Calculated properties

## Lu2MnTiO6 (space group P21/c)
r²SCAN+U results
remark: without scattering by spins
lattice thermal conductivity along a at 300 K by the Boltzmann equation in r2SCAN+U: 2.49 W/(m K)
lattice thermal conductivity along b at 300 K by the Boltzmann equation in r2SCAN+U: 2.07 W/(m K)
lattice thermal conductivity along c at 300 K by the Boltzmann equation in r2SCAN+U: 2.25 W/(m K)
lattice thermal conductivity in its best direction at 300 K by the Boltzmann equation in r2SCAN+U: 2.49 W/(m K)
mean lattice thermal conductivity with one isotope of each element at 300 K by the Boltzmann equation in r2SCAN+U: 2.22 W/(m K)

## Y6Ir5 (space group Immm)
r²SCAN+rVV10 results
density: 10.60 g/cm³
energy above competing phases: 11 meV/atom
cohesive energy: 6.64 eV/atom
states at Fermi level: 0.409 per eV per atom